Formula	Case	Method	Remark	Result
bare Ru(0001)	reaction [CH3S]* + HfCl4 → Cl* + [CH3S]HfCl3 at a full inhibitor layer of methanethiol (bound by MeSH → CH3S* + ½ H2; 6.3 per nm²), 1.57 nm² cell	optB88-vdW//r²SCAN+rVV10	not checked against measurements; a higher saddle may lie on the way; from a constrained structure, not a true saddle	transition-state energy relative to the separated reactants -0.25 eV; reaction barrier from the adsorbed state 0.63 eV
monoclinic HfO2	Li incorporated on the Hf sublattice (LiHf), spin-polarized, total moment 1 μB at charge state -2 and 0 μB at charge state -3	HISS	one charge is never the lowest (negative U); such values missed their lab check	emission FWHM at 0 K for electron capture in charge state -2 0.60 eV
amorphous Ga-Zn-O with Ga:Zn = 1:2	O atom (neighbours Ga at 1.84 Å (which has 4 O), Zn at 1.93 Å (3 O), Zn at 2.14 Å (4 O); 2.18 Å from the defect) at an O vacancy holding one H (charge 0; as H on metal; the missing O was bonded to 1 Ga and 2 Zn; nearest metals Ga at 1.8 Å, Zn at 1.9 Å, Zn at 2.1 Å, Zn at 3.0 Å and Ga at 3.4 Å)	HSE06 on r²SCAN geometries	not checked against measurements; a learned potential made the glass; this form is never the stable one in HSE06	¹⁷O isotropic hyperfine coupling constant -35.2 MHz; ¹⁷O hyperfine coupling A_xx (smallest-magnitude principal value) -25.2 MHz; oxygen-17 principal hyperfine parameter A of intermediate magnitude -25.5 MHz; oxygen-17 principal hyperfine parameter A of largest magnitude -54.9 MHz
vacant O site near the boundary between non-crystalline HfO2 and non-crystalline Al2O3	0.5 Å deep in the a-HfO2 layer measured from interface 2, bonded to 1 Al and 3 Hf	HISS	one site in one model; shallow levels aren't counted; a lower structure may be missing	stable charge state at the a-HfO2 VBM 2 e; stable charge q with the Fermi energy at the amorphous HfO2 conduction-band edge -2 e
aqueous cleavage of the As-O bond of As(OH)2-OAs(OH)2 (a cluster model of the native oxide of a III-V compound of As) by water	pure water, 3 explicit water molecules added, via the associative pathway	r²SCAN-D4/SMD//B3LYP-D4	this method missed its lab check	complexation free energy at 25 °C (reactant complex minus separated reactants) 8.3 kJ/mol; ΔG(separated reactants → intermediate adduct) at 25 °C 70.4 kJ/mol; Gibbs free energy of the product complex relative to the separated reactants at 25 °C 2.5 kJ/mol
amorphous SiO2 with 4.1 OH per nm²	C atom (in a molecule with no bond to the surface; bonded to 3 H and C; C-C 1.53 Å; one of 2 alike) of intact adsorbed Zr(NEtMe)4, coverage 0.69 per nm²	r²SCAN+rVV10	one small patch, and a learned potential made the glass; the surface is metastable, as it has a lower form; at best metastable, as a reacted form is lower	bond length d(C-H) 1.09 Å; vertical offset Δz from the highest non-H atom of the pre-adsorption surface 5.4 Å
bare Mo(110)	ordered monolayer of the carboxylic acid C13H26O2 (R-COOH → RCOO* + ½ H2, R = dodecyl)	r²SCAN+rVV10 on rev-vdW-DF2 geometries	not checked against measurements; a small difference, which magnifies errors; at one density or more, a carboxylate has bent over, and binds through its carbon too	energy change per molecule added on taking the packing density from 3.58 to 4.09 per nm² (negative if energy is released) -2.7 eV; energy change per molecule added on taking the packing density from 4.09 to 4.77 per nm² (negative if energy is released) -3.5 eV
cobalt interstitial in amorphous Si2N2O	charge state 0, ground-state site in each structural model, averaged over models	r2SCAN	a learned potential made the glass; the guest binds to a flaw of the glass in some cells	q_Bader(Co) 0.17 e; net spin magnetization 1.7 Bohr magnetons